Calculated properties

According to HSE06-D3(BJ)//r2SCAN+rVV10, the reaction Cl* + H* → HCl(g) (recombinative desorption) at neighbouring atoms of two dimers in one row (Ge-Cl and Ge-H) on otherwise H-covered Ge(001)-2×1, strained by +1.5% in its plane (2.64 nm² cell) (remark: r2SCAN+rVV10 missed its lab check on barriers; no saddle was found) has an E_act of 2.35 eV.